[GGA-PBEsol] AsS2, As_S^{0} defect (next to 1 S) in a sheet, calculated in a cell of 30 atoms (remark: doubtful): workfunction = 5.36 eV
[LDA] SbSeCl [R-3m], sheet, 3 layers (remark: doubtful): conduction band minimum below the vacuum level = 5.67 eV
[r²SCAN] dihafnium selenide (Hf2Se), (0001)-oriented film, thickness of about 12 Å, with substitution of the outermost Hf by Ti: workfunction = 3.74 eV
[PET-OMat-S+D3(BJ) (machine-learned potential)] InGaAlP3 [Cc, no. 9]: Debye characteristic temperature from elastic data = 387.1 K
[HSE] SrSnH6 [R-3, no. 148]: median photon energy of the optical transitions = 6.797 eV
[r²SCAN] KYO2 [P6_3/mmc, no. 194], (11-20)-oriented surface, 5.1 Å slab: γ_surf = 1.28 J/m^2
[HSE] FePd2Au [P4/mmm], (110) surface, 3.9 Å film: near-Fermi-level density of states (DOS, window half-width ≈ 0.2 eV) = 0.382 states/eV per atom, spin polarization ratio near the Fermi energy = -17.83 %
[HSE] Li2CdSiO4 [Pmn2_1, no. 31], Bi_Si defect, 1 of 4 replaced: calculated electronic gap between occupied and empty levels = 1.258 eV, total spin moment ms of the cell = 1 μ_B, maximum atom-resolved spin moment = 0.237 μ_B
[HSE] BaCuAs [I4_1md, no. 109], (110)-oriented surface, 9.4 Å slab: conduction band minimum below the vacuum level = 2.57 eV
[optPBE-vdW] Pd12AgSn3 [P4/mmm, no. 123], Cd_Sn defect (site 1 of 2), 1 of 6 replaced (remark: doubtful: it includes the strain energy of another functional's geometry): substitution energy E_sub = 0.83 eV
[r2SCAN+SOC] Mg5AgIn4 [P4/mmm, no. 123], (110)-oriented surface, 4.6 Å slab: calculated bandgap energy = 0.00 eV
[GGA-PBEsol] B1 cadmium selenide, Lu_Cd defect, 1 of 16 replaced: substitution energy E_sub = -3.48 eV
[HISS+SOC] U2SO3Cl4 [R3m]: calculated bandgap energy = 3.44 eV
[PET-OMAD-S (machine-learned potential)] ZrTiSb2 [P21], neutral Ti interstitial, 32-atom cell, from the pure elements: E_f = 2.53 eV
[MS-PBEl] ScZr4Ru5 [P4/mmm, no. 123], (110)-oriented surface, 9.1 Å slab: workfunction = 4.12 eV
[GGA-PBEsol] Hf2TiAl3 [P63/mmc], (10-10) surface, 13.9 Å film: calculated bandgap energy = 0.00 eV